Simulation summary

## C12H14Br2CdN2 [P21/c]
r²SCAN+rVV10 results
average Bader volume of N: 13.9 Å3
average Bader volume of H: 6.6 Å3
average Bader volume of Cd: 16.4 Å3
average Bader volume of C: 10.3 Å3
average Bader volume of Br: 36.3 Å3

## MgCrVO₄ [Imma]
r²SCAN+U results
average Bader volume of Mg: 5.2 Å3
average Bader volume of Cr: 7.7 Å3
average Bader volume of V: 7.8 Å3
average Bader volume of O: 13.3 Å3

## Cs₃Rb₄NaI₈ [R-3m]
r²SCAN+rVV10 results
average Bader volume of Cs: 40.9 Å3
average Bader volume of Rb: 31.2 Å3
average Bader volume of Na: 12.7 Å3
average Bader volume of I: 64.5 Å3

## SrNb4Se8 [C2/m]
r²SCAN+rVV10 results
average Bader volume of Sr: 20.6 Å3
average Bader volume of Nb: 13.9 Å3
average Bader volume of Se: 31.5 Å3

## AgGa₈Al₂ [P4/mmm]
r²SCAN results
average Bader volume of Ag: 21.2 Å3
average Bader volume of Ga: 18.3 Å3
average Bader volume of Al: 13.8 Å3

## C₁₆H₁₅NO₈ [P-1]
r²SCAN+rVV10 results
average Bader volume of C: 8.9 Å3
average Bader volume of H: 4.4 Å3
average Bader volume of O: 15.9 Å3
average Bader volume of N: 14.1 Å3

## C₁₈H₁₀F₄ [P-1]
r²SCAN+rVV10 results
average Bader volume of C: 10.1 Å3
average Bader volume of H: 6.2 Å3
average Bader volume of F: 15.6 Å3

## TlGa₂Cl₈ [C2/m]
r²SCAN+rVV10 results
average Bader volume of Tl: 24.1 Å3
average Bader volume of Ga: 11.0 Å3
average Bader volume of Cl: 32.3 Å3

## ZrNiRuGa [F-43m]
r²SCAN results
average Bader volume of Zr: 12.5 Å3
average Bader volume of Ni: 13.9 Å3
average Bader volume of Ru: 19.1 Å3
average Bader volume of Ga: 13.7 Å3

## Hf₂Au₃ [I4/mmm]
r²SCAN results
average Bader volume of Hf: 13.7 Å3
average Bader volume of Au: 22.3 Å3

## La₁₀Sn₃Sb₃ [P-62m]
r²SCAN results
average Bader volume of La: 29.0 Å3
average Bader volume of Sn: 42.7 Å3
average Bader volume of Sb: 42.1 Å3

## IrP3O9 [P-1]
r²SCAN results
average Bader volume of Ir: 13.4 Å3
average Bader volume of P: 2.9 Å3
average Bader volume of O: 15.6 Å3

## TaWCo₆ [P-6m2]
r²SCAN results
average Bader volume of Ta: 12.3 Å3
average Bader volume of W: 13.9 Å3
average Bader volume of Co: 11.3 Å3

## RbZnScSe₃ [Cmcm]
r²SCAN+rVV10 results
average Bader volume of Rb: 27.4 Å3
average Bader volume of Zn: 13.5 Å3
average Bader volume of Sc: 10.8 Å3
average Bader volume of Se: 34.7 Å3

## tetragonal BaCu₂S₂
r²SCAN results
average Bader volume of Ba: 24.9 Å3
average Bader volume of Cu: 12.5 Å3
average Bader volume of S: 22.8 Å3

## AlAs₃O₉ [Cc]
r²SCAN results
average Bader volume of Al: 3.2 Å3
average Bader volume of As: 7.9 Å3
average Bader volume of O: 15.7 Å3

## Rb₂Cr₂UO₁₀ [P-1]
r²SCAN results
average Bader volume of Rb: 27.0 Å3
average Bader volume of Cr: 7.3 Å3
average Bader volume of U: 14.4 Å3
average Bader volume of O: 17.9 Å3

## AgSn₂SbTe₄ [P2/m]
r²SCAN+rVV10 results
average Bader volume of Ag: 21.1 Å3
average Bader volume of Sn: 25.1 Å3
average Bader volume of Sb: 26.2 Å3
average Bader volume of Te: 34.6 Å3

## Ta4WGeB2 [I4/mcm]
r²SCAN results
average Bader volume of Ta: 14.3 Å3
average Bader volume of W: 15.4 Å3
average Bader volume of Ge: 17.3 Å3
average Bader volume of B: 10.6 Å3

## La4O3N [Cmmm]
r²SCAN results
average Bader volume of La: 20.7 Å3
average Bader volume of O: 13.6 Å3
average Bader volume of N: 15.5 Å3

## Sc₆PSe₅ [C2/m]
r²SCAN results
average Bader volume of Sc: 11.4 Å3
average Bader volume of P: 27.5 Å3
average Bader volume of Se: 29.4 Å3

## FeTi₃Sn₂(PO₄)₆ [P1]
r²SCAN+U results
average Bader volume of Fe: 9.8 Å3
average Bader volume of Ti: 6.8 Å3
average Bader volume of Sn: 24.2 Å3
average Bader volume of P: 2.8 Å3
average Bader volume of O: 15.7 Å3

## Sc₉Sn₃C₂ [P-3m1]
r²SCAN results
average Bader volume of Sc: 13.2 Å3
average Bader volume of Sn: 40.6 Å3
average Bader volume of C: 17.6 Å3

## Rh2InSi2 [I4/mmm]
r²SCAN results
average Bader volume of Rh: 19.8 Å3
average Bader volume of In: 18.4 Å3
average Bader volume of Si: 10.1 Å3

## Ti2Ni-type Hf₂Co
r²SCAN results
average Bader volume of Hf: 16.6 Å3
average Bader volume of Co: 20.3 Å3

## BaLu₂CoO₅ [Pnma]
r²SCAN+U results
average Bader volume of Ba: 22.2 Å3
average Bader volume of Lu: 11.6 Å3
average Bader volume of Co: 9.5 Å3
average Bader volume of O: 12.9 Å3

## MgRh₅Al₄ [P4/mmm]
r²SCAN results
average Bader volume of Mg: 5.0 Å3
average Bader volume of Rh: 21.9 Å3
average Bader volume of Al: 5.1 Å3

## Li₄CoTiO₆ [C2]
r²SCAN+U results
average Bader volume of Li: 2.8 Å3
average Bader volume of Co: 6.6 Å3
average Bader volume of Ti: 6.6 Å3
average Bader volume of O: 12.8 Å3

## half-Heusler CePtBi
r²SCAN+rVV10 results
average Bader volume of Ce: 21.6 Å3
average Bader volume of Pt: 26.6 Å3
average Bader volume of Bi: 31.5 Å3

## BaPbSn₂Te₄ [P2/m]
r²SCAN+rVV10 results
average Bader volume of Ba: 28.2 Å3
average Bader volume of Pb: 29.6 Å3
average Bader volume of Sn: 26.4 Å3
average Bader volume of Te: 43.0 Å3

## Na2LiAlP2 [Cmce]
r²SCAN results
average Bader volume of Na: 10.0 Å3
average Bader volume of Li: 3.4 Å3
average Bader volume of Al: 6.5 Å3
average Bader volume of P: 41.5 Å3

## La₄Cd₃Tl [R-3m]
r²SCAN results
average Bader volume of La: 27.0 Å3
average Bader volume of Cd: 33.3 Å3
average Bader volume of Tl: 37.7 Å3